DFT results

According to r²SCAN, Na3NiCr3S8 (space group R-3m) has a maximum spin moment within an atomic sphere of 2.71 Bohr magnetons. At the r²SCAN level, Ag7AlF12 (space group P-1) shows a maximum spin moment within an atomic sphere of 0.42 Bohr magnetons. At the r²SCAN level, HfTi3Bi (space group C2/m, #12) shows a maximum spin moment within an atomic sphere of 0.89 Bohr magnetons. According to r²SCAN+U, CaMgMnO4F (space group C2/c, #15) has a maximum spin moment within an atomic sphere of 1.56 Bohr magnetons. According to r²SCAN, Ba2NiPt4Ge3 (space group P-4m2, #115) has a maximum spin moment within an atomic sphere of 0.80 Bohr magnetons. According to r²SCAN+U, Rb2Cu2NiF6 (space group C2/m) has a maximum spin moment within an atomic sphere of 1.74 Bohr magnetons. At the r²SCAN level, Sc5TiAl6 (space group Immm) shows a maximum spin moment within an atomic sphere of 0.67 Bohr magnetons. At the r²SCAN+U level, manganese tantalate (space group Pbcn, #60) shows a maximum spin moment within an atomic sphere of 4.23 Bohr magnetons and a stabilization energy of the best altermagnetic state over the best competing magnetic state of -2.1 meV per magnetic atom. At the r²SCAN level, NbCrIr2 (space group P4/mmm) shows a maximum spin moment within an atomic sphere of 2.86 Bohr magnetons. According to r²SCAN+U, SrV3O7 (space group Pmmn, #59) has a maximum spin moment within an atomic sphere of 0.71 Bohr magnetons and a stabilization energy of the best altermagnetic state over the best competing magnetic state of -2.7 meV per magnetic atom. At the r²SCAN+U level, Rb2GaWF6 (space group Fm-3m) shows a maximum spin moment within an atomic sphere of 1.50 Bohr magnetons. According to r²SCAN, La2Co12Si7 (space group P-6) has a maximum spin moment within an atomic sphere of 1.28 Bohr magnetons. At the r²SCAN level, MgZr3Co2 (space group P4/mmm, #123) shows a maximum spin moment within an atomic sphere of 1.57 Bohr magnetons. At the r²SCAN level, NbV2Al2 (space group C2/m, #12) shows a maximum spin moment within an atomic sphere of 0.63 Bohr magnetons. According to r²SCAN, Ti4Pt2Cu3 (space group P-3m1) has a maximum spin moment within an atomic sphere of 0.53 Bohr magnetons. According to r²SCAN, RbCuF5 (space group P4/mmm, #123) has a maximum spin moment within an atomic sphere of 0.37 Bohr magnetons. According to r²SCAN+U, Sr3Co2O6 (space group C2/c) has a maximum spin moment within an atomic sphere of 2.94 Bohr magnetons. According to r²SCAN, AgPdIrF6 (space group P42nm, #102) has a maximum spin moment within an atomic sphere of 1.29 Bohr magnetons and a stabilization energy of the best altermagnetic state over the best competing magnetic state of -12 meV per magnetic atom. According to r²SCAN, Ta2VPt3 (space group Pmma) has a maximum spin moment within an atomic sphere of 1.67 Bohr magnetons. According to r²SCAN+rVV10, AuRuF6 (space group C2/m, #12) has a maximum spin moment within an atomic sphere of 1.54 Bohr magnetons. At the r²SCAN+U level, Mg2V3O8 (space group C2/m, #12) shows a maximum spin moment within an atomic sphere of 0.81 Bohr magnetons. According to r²SCAN, La2MnRh3Sn4 (space group P-4m2, #115) has a maximum spin moment within an atomic sphere of 3.98 Bohr magnetons. According to r²SCAN+rVV10, GeVSe4 (space group P2/m, #10) has a maximum spin moment within an atomic sphere of 1.31 Bohr magnetons. At the r²SCAN+rVV10 level, Tl2RuCl6 (space group I4/mmm) shows a maximum spin moment within an atomic sphere of 1.28 Bohr magnetons. At the r²SCAN+U level, LiScPu2O8 (space group Cmmm) shows a maximum spin moment within an atomic sphere of 2.00 Bohr magnetons. According to r²SCAN+rVV10, Rb2KPdO2 (space group Pnnm, #58) has a maximum spin moment within an atomic sphere of 0.46 Bohr magnetons and a stabilization energy of the best altermagnetic state over the best competing magnetic state of -2.1 meV per magnetic atom. According to r²SCAN, Y5ScMg4 (space group P4/mmm, #123) has a maximum spin moment within an atomic sphere of 0.40 Bohr magnetons. According to r²SCAN, Gd3Tl5 (space group Cmcm) has a maximum spin moment within an atomic sphere of 7.25 Bohr magnetons and a stabilization energy of the best altermagnetic state over the best competing magnetic state of -9.1 meV per magnetic atom. According to r²SCAN+U, CaMn3O5 (space group P21/m, #11) has a maximum spin moment within an atomic sphere of 3.70 Bohr magnetons and a stabilization energy of the best altermagnetic state over the best competing magnetic state of -18 meV per magnetic atom. According to r²SCAN, YbRhO3 (space group Cmcm, #63) has a maximum spin moment within an atomic sphere of 0.82 Bohr magnetons. At the r²SCAN+U level, SrRhPuO6 (space group P-31c, #163) shows a maximum spin moment within an atomic sphere of 1.53 Bohr magnetons. According to r²SCAN, Mn4Pd5Pt4 (space group I4/m, #87) has a maximum spin moment within an atomic sphere of 4.09 Bohr magnetons and a stabilization energy of the best altermagnetic state over the best competing magnetic state of -58 meV per magnetic atom.